Simulation summary

Calculations on CaPb2O2Br2 in C2/m with rev-vdW-DF2 yield a calculated density of 6.31 g/cm³ and an energy relative to competing phases of 1 meV per atom.
With DFT-r2SCAN, we obtain for Zr2Rh2Pb in P4/mbm a calculated density of 10.34 g/cm³, a cohesive energy per atom of 5.71 eV per atom and a density of states at the Fermi energy of 0.346 per eV per atom.
Calculations on Ti3Rh2In3 in P-62m with r2SCAN+rVV10 yield a calculated density of 8.28 g/cm³, an energy relative to competing phases of -21 meV per atom, a cohesive energy per atom of 4.85 eV per atom and a density of states at the Fermi energy of 0.40 per eV per atom.
With DFT-r2SCAN, we obtain for Ti3N4 in P63/m a calculated density of 3.99 g/cm³ and a cohesive energy per atom of 6.27 eV per atom.
Calculations on W2CO2 in P-6m2 with DFT-r2SCAN yield a calculated density of 12.03 g/cm³, an energy relative to competing phases of 37 meV per atom, a cohesive energy per atom of 7.14 eV per atom and a density of states at the Fermi energy of 0.06 per eV per atom.
With DFT-r2SCAN, we obtain for NaBH3 in R-3m a calculated density of 1.30 g/cm³, an energy relative to competing phases of 11 meV per atom and a cohesive energy per atom of 3.21 eV per atom.
Calculations on HfGaSb in P4/nmm with DFT-r2SCAN yield a calculated density of 9.65 g/cm³, an energy relative to competing phases of 129 meV per atom, a cohesive energy per atom of 4.30 eV per atom and a density of states at the Fermi energy of 0.69 per eV per atom.
Calculations on GdCoP2 in P4/nmm with DFT-r2SCAN yield a calculated density of 6.91 g/cm³, an energy relative to competing phases of 72 meV per atom, a cohesive energy per atom of 4.96 eV per atom and a density of states at the Fermi energy of 0.30 per eV per atom.